DFT results

crystal & theory & remark & heat of reaction at 298 K (ΔH, negative if exothermic) [kJ mol⁻¹] \\
\hline
gas-phase reaction Sn(iPr)(NMe2)3 + HF → Sn(iPr)F(NMe2)2 + HNMe2 & ωB97M(2)//PBE0-D3(BJ) & not checked against measurements & -69.3 \\